formula & space group & case & method & remark & result \\
\hline
intermediate in the aqueous oxidation of the Si-Ge bond of Si(GeH3)(OH)2-GeH3 (a cluster model of SiGe) by H2O2 & - & 3 further explicit waters, etchant at 1 mol/L, multistep oxidation; at this point: adduct & B3LYP-D4/C-PCM & - & d(Si–Ge) for the bond to the leaving group 2.431 Å \\
a-SiO2 with an OH site density of 4.1 sites/nm² & - & reaction O-H* + Mo(PhEt)2 → O-Mo(PhEt)(PhEt·H)* (Mo(PhEt)2 = bis(ethylbenzene)molybdenum) at a full inhibitor layer of acetic acid (bound by AcOH + OH* → C2H3O2* + H2O; 3.4 per nm²), 1.45 nm² slab cell, gas phase at 10 Pa & transition-state theory on r²SCAN+rVV10 & not checked against measurements; a spectator ligand has slipped on or left its metal; one patch of a glass that a learned potential made; the product can fall back, so it assumes a further step that takes 1 s; the slab has a lower form; with estimated vibrations & log10 of the net rate per site in s⁻¹ at 150 °C, ignoring competing reactions -31.0; log10 of the net rate per site in s⁻¹ at 250 °C, ignoring competing reactions -28.1; log10 of the net rate per site in s⁻¹ at 350 °C, ignoring competing reactions -26.1 \\
hydroxylated α-Al2O3(0001) slab bearing 15.3 bridging OH per square nanometer of surface & - & band of the bend of OH bonded to two Al (3 modes per cell) at the reacting site after the step O-H* + SiCl4 → O-SiCl3* + HCl, simulation cell of 1.4 nm² & rev-vdW-DF2 & not checked against measurements; the product may have lower forms; less sure, as it couples to atoms that were held & infrared intensity per cell for polarization perpendicular to the surface 36 km/mol \\
β-Si3N4(0001) with 6.0 Si-H and 6.0 NH per nm² & - & recoil ejection of H from the surface, topmost H, bonded to 1 surface Si atom, initial velocity along the outward normal, 1.50 nm² supercell, T = 0 K & HSE06 on r²SCAN geometries & not checked against measurements & energy required to fully detach neutral H without re-optimisation of any atomic positions 4.05 eV \\
TaN (tantalum nitride) & P-6m2, No. 187 & free-standing [0001] nanowire (d = 0.62 nm), 8 atoms/cell, cell formula Ta4N4 & PBEsol on rescaled r²SCAN geometries & not checked against measurements; partly reconstructed from the ideal cut & excess energy with respect to bulk at 0 K 1.165 eV atom⁻¹; surface excess energy based on nominal area at 0 K 2.69 J/m^2 \\
clean (110) facet of Mo & - & Mo(CO)6 adsorbed on a full inhibitor layer of butanethiol (bound by BuSH → C4H9S* + ½ H2; 5.9 per nm²), supercell area of 1.54 nm² & r²SCAN+rVV10 & not checked against measurements & molecular adsorption energy, E(surface + molecule) − E(surface) − E(molecule) -0.40 eV \\
wurtzite Zn0.67Mg0.33O with S on 2.08% of the anion sites & - & stress-free, one quasi-random Zn32Mg16O47S cell, single domain & HSE06 hybrid DFT & the same calculation in r2SCAN+rVV10 missed its lab check & d33 12.5 pm/V; d31 -5.7 pm/V; d15 -9.0 pm/V; d33,f with in-plane substrate clamping, along c 6.79 pm/V \\
gas-phase dissociative ionization e⁻ + BBr3(SMe2) → BBr2(SMe2) + Br⁺ + 2 e⁻ & - & - & CCSD(T)//ωB97X-D3(BJ) & not checked against measurements & reaction threshold energy from thermochemistry at 0 K 15.60 eV \\
MoP (molybdenum phosphide) & P-6m2, No. 187 & WC-type phase, stretched in the [10-10] direction under uniaxial stress conditions & r2SCAN meta-GGA & not checked against measurements & critical engineering strain εc at peak tensile stress 18.4 % \\
amorphous 2:1:2 indium-gallium-zinc oxide & - & Zn atom (bonded to 6 O; to 5 O without the defect; 3.66 Å from the defect) at an O vacancy (charge 0; the missing O was bonded to 1 In and 2 Ga; nearest metals Ga at 1.2 Å, In at 1.9 Å, Ga at 2.1 Å, Ga at 3.3 Å and Zn at 3.4 Å) & r2SCAN meta-GGA & such values missed their lab check; a learned potential made the glass; it may ionize in a larger cell & ⁶⁷Zn quadrupole coupling constant (C_Q) 17.3 MHz; η (EFG) 0.79 \\
reactant-side complex (gas-phase insertion, NbI5 + SiH2 → Nb(SiH2I)I4) & - & spin singlet & PBE0-D3(BJ)//ωB97X-D3(BJ) & not checked against measurements & H(298 K) − ΣH(free reactants, 298 K) -150.5 kJ/mol \\
gas-phase reaction Hf(NMe2)2(OH)2 → Hf(NMe2)(OH)2 + NMe2 & - & - & CCSD(T)//PBE0-D3(BJ) & not checked against measurements & enthalpy of bond dissociation at 298 K 380.6 kJ/mol \\
H at the Σ11 [1-10] symmetric tilt grain boundary with (113) boundary plane in fcc Rh & - & interstitial solute, 1.19×10¹⁴ atoms/cm² & r2SCAN meta-GGA & - & smallest distance between an hydrogen atom and any rhodium atom 1.88 Å; H solute Bader net charge -0.09 e; GB expansion along the plane normal, referenced to the clean GB 0.02 Å \\
zinc- and titanium-codoped wurtzite AlN, with 16.7% and 16.7% of cation sites occupied, respectively & - & fully relaxed, single Al32Zn8Ti8N48 SQS & r2SCAN meta-GGA & the same calculation in HSE06 missed its lab check & calculated band gap (counting any defect levels) 1.58 eV \\
the aqueous cleavage of the Si-N bond of Si(OH)3-NHSiH3 (a cluster model of silicon nitride) by HF & - & 3 further explicit waters, etchant at 1 mol/L, associative path & ωB97M-V/C-PCM//B3LYP-D4 & this method missed its lab check; the change with temperature is unreliable; ωB97M-V's Si-N barriers are far below those from measured etch rates & log10 of the reaction rate per bond in 1/s from the Eyring equation at 80 °C with 1 M etchant 4.1 \\
monoclinic hafnium oxide & P2_1/c, No. 14 & B_{Hf} center, charge 0, C1 symmetry, local vibrational mode: the highest of 3, mainly a stretch of O-B & r2SCAN meta-GGA & its lab check passed, but had no case like this & harmonic vibrational frequency shift on substituting ¹⁰B for the defect's ¹¹B 46.6 cm⁻¹; change in harmonic vibrational frequency on ¹⁸O labelling of one ¹⁶O lying 1.36 Å from the B of the defect -12.6 cm⁻¹ \\
solid Ga(iPr-amd)3 & - & molecular crystal, space group R3, 1 formula unit per primitive cell, hypothetical packing copied from the In analogue, an ordered model of a disordered crystal & PBE0-D4//rev-vdW-DF2 & the same calculation in rev-vdW-DF2 missed its lab check on differences between like compounds & static energy of sublimation ΔE_sub, phonons and molecular vibrations excluded 114.6 kJ/mol; enthalpy of sublimation at 298 K 111.2 kJ/mol; D4 London dispersion contribution to the sublimation energy (no vibrations) 144.9 kJ/mol \\
low-density amorphous structure of InGaZnO4 at 5.53 grams per cubic centimetre & - & O atom (bonded to 1 In, 2 Ga and 1 Zn at 1.90 to 2.17 Å) (the lower in coupling of 2 such), defect-free, melt-quenched sample 5 & HSE06 on r²SCAN geometries & such values missed their lab check; a learned potential made the glass & oxygen-17 quadrupolar coupling C_Q -2.31 MHz \\
the aqueous reaction HCl + SiH(SiH3)3 → H2 + SiCl(SiH3)3 & - & undissociated molecules at 1 mol/L in pure water, no explicit solvent & PBE0-D3(BJ)/SMD//B3LYP-D4 & checked against only a few measurements & reaction Gibbs energy ΔrG at 25 °C -54.5 kJ/mol \\
6-atom Sn cluster on clean beta-phase Mo2N(001) & - & most stable flat-lying geometry & DFT (PBEsol) & - & minimum intra-cluster Sn-Sn bond length 3.07 Å; minimum distance to surface N atoms 2.36 Å; net Bader charge of the cluster 0.03 e; net Hirshfeld spin moment of the cluster 0.0 μ_B; E_adh (vs. isolated cluster at its as-adsorbed geometry, positive if bound) 14.30 eV \\
the (213) twin boundary in θ-CuAl2 & - & - & PBEsol + Landauer transport & the same calculation in r2SCAN missed its lab check on pure metals' clean boundaries; may include another fault beside the boundary & RA 0.593 fΩ m²; average reflection probability R 37.8 %; Landauer conductance per unit area 0.6383 ×10¹⁵ S/m² \\
gaseous HfCp(OMe) & - & name: (cyclopentadienyl)(methoxo)hafnium & ωB97X-D3(BJ) & - & minimum Hf–C distance between central atom and ligand 2.531 Å; longest Hf(center)–C(ligand) distance 2.554 Å; hafnium–oxygen distance 1.904 Å; Cp(centroid)–Hf–O angle 179 ° \\
dissociation equilibrium [Bi(H2PO4)(H2O)7]²⁺ ⇄ H⁺ + [Bi(H2PO4)(OH)(H2O)4]⁺ + 2 H2O in aqueous medium & - & ligand, in any protonation state: phosphate & PBE0-D3(BJ)/SMD//B3LYP-D4 with no outer waters and a literature proton hydration energy & the same calculation in ωB97M-V/SMD missed its lab check; the method's mean absolute error on like measurements is 4.1 log units & −log Ka at 25 °C -1.9 \\
surface-bound RuH2(PF3)4 on aluminum-terminated RuAl(100) & - & - & RPBE//rev-vdW-DF2 & the same calculation in rev-vdW-DF2 missed its lab check; some starts fell apart, so it may be short-lived & adsorption energy E_ads (negative = bound) 0.33 eV; formation energy relative to Ru(s), HF(g), PH3(g) and H2(g) -5.39 eV \\
the gas-phase silylation SiHCl3 + SiH4 → SiH3SiHCl2 + HCl & - & - & ωB97M-V//ωB97X-D3(BJ) & not checked against measurements & Δ‡H at 298 K (singlet PES, referenced to separated reactants) 255.6 kJ/mol \\
the reaction cyclo[CH(SiI2)CHCHCHCH]* → cyclo[CH(SiI)CHCHCHCH]* + I* on Si-terminated PtSi(011) (axes b < a < c) & - & - & harmonic transition-state theory on r²SCAN+rVV10//rev-vdW-DF2 & the same calculation in rev-vdW-DF2 missed its lab check on barriers & log₁₀ of the forward rate constant kf (s⁻¹) at 200 °C 7.9; log₁₀ of the forward rate constant kf (s⁻¹) at 300 °C 8.7; log₁₀ of the forward rate constant kf (s⁻¹) at 400 °C 9.3; log10 of the reverse rate constant in s⁻¹ at 300 °C, per site at unit coverages 4.9 \\
single GeS sheet adopting the SnS crystal structure & - & at +2% strain along the zigzag axis with the other axis held, in a form with the polar displacement turned along the zigzag axis, on the polar form's lattice & DFT (PBEsol) & not checked against measurements & total energy with respect to the polar structure 78.49 meV per 4-atom cell \\
C (carbon) & Fd-3m, No. 227 & B_{C}–B_{C} complex, lowest formation energy configuration for each q & HSE06 hybrid DFT & - & defect relaxation volume for q = 0 4.3 Å^3; slope of the defect formation energy versus biaxial strain in the (001) plane (tensile positive) for charge state 0 -223 meV/%; strain derivative of the defect formation energy for uniaxial stress along [110] (tensile strain positive), charge state 0, minimum over defect orientations -137 meV/%; strain derivative of the defect formation energy for uniaxial stress along [110] (tensile strain positive), charge state 0, maximum over defect orientations -84 meV/% \\
substitutional S on Si sites at the (101) twin boundary of MnP-type NiSi & - & 1 solute atom per 1.01 nm² & DFT (PBEsol) & not checked against measurements; the fracture surfaces are metastable & Rice-Wang change in cleavage work per impurity atom (negative when embrittling), impurity at its minimum-energy site on either cleaved surface -2.06 eV \\
clean AlN(10-10) & - & recoil ejection of N from the surface, one trajectory with 11.28 eV imparted along the outward normal to the topmost atom, N, held to the surface by 3 N-Al bonds, 0.93 nm² surface cell at 0 K & r²SCAN molecular dynamics & - & ΔE_pot at 4.4 fs 1.34 eV; ΔE_pot at 9.35 fs 4.27 eV; ΔE_pot at 14.42 fs 6.66 eV; ΔE_pot at 21.83 fs 7.44 eV; ΔE_pot at 30.13 fs 7.94 eV; ΔE_pot at 39.3 fs 8.33 eV \\
gas-phase reaction Hf(vinyl)(NMe2)3 → HfH(NMe2)3 + C2H2 & - & - & ωB97M-V//PBE0-D3(BJ) & not checked against measurements & heat of reaction at 298 K (ΔH, negative if exothermic) 179.3 kJ/mol; ΔG (298 K, 1 bar) 140 kJ/mol; ΔG (500 K, 1 bar) 111 kJ/mol; ΔG (700 K, 1 bar) 81 kJ/mol \\
C dangling bond back-bonded to three Si atoms near the interface of SiO2 on the polar (0001) and (000-1) faces of 4H-SiC & - & 0.8 Å into the 4H-SiC from interface 2, the C face, (000-1), of 4H-SiC against SiO2, total charge 0, reaction: C• + NH3 → C-NH2 + H & LC-ωPBE & one path at one site in one model; not checked against measurements & forward reaction barrier 3.62 eV; reverse barrier 1.39 eV; energy change of the reaction (products minus reactants) 2.23 eV \\